Calculated properties

According to revPBE+D3(BJ), trigonal Ca2SrF6 (#164) has a formation energy of -3.93 eV per atom.